Calculated properties

| compound | symmetry | measured | theory | ρ [g/cc] | signed distance to the hull of all other phases (positive above) [meV per atom] | cohesive energy Ec [eV/atom] | DOS at EF [per eV per atom] |
|---|---|---|---|---|---|---|---|
| ditellurium iodide | P4/mmm, #123 | Te2I (Pnma): density 5.88 g/cm³ (single crystal, X-ray density, X-ray diffraction) | r²SCAN+rVV10 | 6.31 | 145 | 2.08 | 0.54 |